DFT results

crystal & case & method & remark & result \\
\hline
(101)-oriented α-cristobalite SiO$_2$ with 4.9 × 10¹⁴ surface F atoms/cm² & N atom (bonded to 2 C and Si, and to Si of the surface) of intact adsorbed SiMe3(NMe2), adsorbed at an areal density of 0.61/nm² & r2SCAN ΔSCF on r2SCAN+rVV10 geometries & not checked against measurements & core-level N 1s binding-energy shift (relative to N bonded to 2 C and Si in gaseous SiMe3(NMe2)) 2.07 eV; initial-state part of the N 1s shift (relative to N bonded to 2 C and Si in gaseous SiMe3(NMe2)) 3.03 eV; final-state (screening) part of the N 1s shift (relative to N bonded to 2 C and Si in gaseous SiMe3(NMe2)) -0.96 eV \\
GaN & defect pair of an Al substitutional on Ga and a H interstitial defect, charge +1, atom: N with 1 H at 1.01 Å, 1 Al at 1.90 Å and 2 Ga at 1.96 to 1.97 Å, 1.0 Å from the defect & r2SCAN ΔSCF & such values missed their lab check & core-level N 1s binding-energy shift (relative to the perfect crystal) 1.28 eV; initial-state part of the N 1s shift (relative to the perfect crystal) 0.74 eV; final-state (screening) part of the N 1s shift (relative to the perfect crystal) 0.54 eV \\
β-Si$_3$N$_4$(0001) (6.0 NH$_2$/nm², 6.0 NH/nm²) & N atom (in C4H13N2Si; bonded to 2 C and Si; one of 2 alike) of the adsorbed product of the step N-H* + SiH(NMe2)3 → N-SiH(NMe2)2* + HNMe2, adsorbed at an areal density of 0.67/nm² & PBEsol ΔSCF on r2SCAN+rVV10 geometries & not checked against measurements; the product may have lower forms & core-level N 1s binding-energy shift (relative to N bonded to 2 C and Si in gaseous SiH(NMe2)3) -1.14 eV \\
amorphous InGaZnO$_4$ with a surface OH density of 6.9 nm⁻² & N atom (bonded to 2 C and Hf, and to Ga of the surface) of intact adsorbed HfCp(NMe2)3, adsorbed at an areal density of 0.86/nm² & HSE06 ΔSCF on r2SCAN+rVV10 geometries & not checked against measurements; one small patch, and a learned potential made the glass; the surface is metastable, as it has a lower form & core-level N 1s binding-energy shift (relative to N bonded to 2 C and Hf in gaseous HfCp(NMe2)3) 0.39 eV \\
bare monoclinic-phase HfO$_2$ ($\bar{1}$11) substrate & N atom (bonded to 2 H and C, and to Hf of the surface; donating an H bond to O) of intact adsorbed aniline, adsorbed at an areal density of 0.76/nm² & PBEsol ΔSCF on r2SCAN+rVV10 geometries & not checked against measurements & core-level N 1s binding-energy shift (relative to N bonded to 2 H and C in gaseous aniline) 0.09 eV \\
Ru(0001)-p(2×2)-O (θ = 1/4, hcp sites) & N atom (in NH2; bonded to 2 H, and to 2 Ru of the surface) of the adsorbed product of the step NH3 → NH2* + H* (NH3 dissociates at a bond to H), adsorbed at an areal density of 0.99/nm² & RPBE ΔSCF on r2SCAN+rVV10 geometries & not checked against measurements; the product may have lower forms & core-level N 1s binding-energy shift (relative to N bonded to 3 H in gaseous NH3, after adding the adsorbate-free surface's work function) -2.48 eV \\
AlN(10-10), with one NH2 on each top Al and one H on each top N & N atom (in AlClH2N; bonded to 2 H and Al; accepting 2 H bonds from N, donating an H bond to N) of the adsorbed product of the step N-AlMeCl* + NH3 → N-AlCl(NH2)* + CH4 (earlier: AlMe2Cl monomer binds at N-H and loses Me as CH4), coverage 1.08 per nm² & r2SCAN ΔSCF on r2SCAN+rVV10 geometries & not checked against measurements; the product may have lower forms & core-level N 1s binding-energy shift (relative to N bonded to 3 H in gaseous NH3) -3.67 eV; initial-state part of the N 1s shift (relative to N bonded to 3 H in gaseous NH3) -1.16 eV; final-state (screening) part of the N 1s shift (relative to N bonded to 3 H in gaseous NH3) -2.51 eV \\